Q: What does r2SCAN on r2SCAN+rVV10 geometries give for a surface Ir atom (bonded to 9 Ir, and to C of the adsorbate; 0.1 Å above the adsorbate-free surface's top heavy atom) beside intact adsorbed acetylacetone (enol) on bare Ir(111) (coverage 0.98 per nm²)?
A: The Bader charge on Ir in the ground state is 0.02 e and the q_Bader(Ir) with the core hole (hole charge included) is -0.14 e.